Crystal & System & Method & Wiberg bond order from Y to the ligand's O & Lowest Wiberg bond order from Y to water & Highest Wiberg bond order from Y to water \\
\hline
aqueous [Y(H3SiO4)2(H2O)6]⁺ & dodecahedral, singlet, ligand bound by 2 O, protonated at O ×6; ligand, in any protonation state: silicate & ωB97M-V/SMD//B3LYP-D4 with no outer waters & 0.55 & 0.24 & 0.29 \\